DFT results

Formula  System  Method  Remark  Number of contacts from film Ti to electrode Sr, normalized by interface area [per nm²]  Minimum distance between Ti in the film and Sr in the electrode [angstrom]  Mean contact distance between the film's titanium and the electrode's strontium atoms [angstrom]  Number of contacts from film Ba to electrode Sr, normalized by interface area [per nm²]  Minimum distance between Ba in the film and Sr in the electrode [angstrom]  Mean contact distance between the film's barium and the electrode's strontium atoms [angstrom]
SrO-terminated SrMoO3(001) top electrode / P4mm BaTiO3(001) / SrO-terminated SrRuO3(001) bottom electrode stack in short circuit  17 cation planes thick, ending in TiO2, cubic perovskite SrRuO3 and cubic perovskite SrMoO3 strained to fit the film, abrupt single-domain model, polarized away from the top interface, reached by spontaneous reversal from the opposite polarity, at the interface that the polarization points away from  r2SCAN+rVV10  not checked against measurements  25.4  3.37  3.37  6.4  3.87  3.87
shorted capacitor with a tetragonal BaTiO3 (001) ferroelectric layer (P4mm) on SrRuO3(001) with SrO termination and under Pt(001)  17 cation planes thick, ending in TiO2, cubic perovskite SrRuO3 and fcc Pt strained to fit the film, abrupt single-domain model, polarized away from the top interface, reached by spontaneous reversal from the opposite polarity, at the interface that the polarization points toward  r2SCAN+rVV10  not checked against measurements  25.4  3.41  3.41  6.4  3.99  3.99